compound & symmetry & theory & remark & energy of mixing ΔE_mix (reference states: LaZrSi and LaTiSi, both in space group P4/nmm) [meV/atom] \\
\hline
lanthanum zirconium titanium silicide La4ZrTi3Si4 & I-42m & TPSS & doubtful: it includes the strain energy of another functional's geometry & 8.172 \\